Simulation summary

Formula & System & Functional & Remark & Initial-state B 1s binding-energy shift from the perfect crystal (one atom 3.7 Å from the defect's centre, the higher in value of 2 sorts there) [eV] & Initial-state B 1s binding-energy shift from the perfect crystal (one atom 4.2 Å from the defect's centre) [eV] \\
\hline
h-boron nitride & N on the B site adjacent to a substitutional Mg impurity at the B site (N$_{\mathrm{B}}$–Mg$_{\mathrm{B}}$), experimental lattice constants, q = +1 & r2SCAN & such values missed their lab check, which had only other elements & 1.73 & 1.59 \\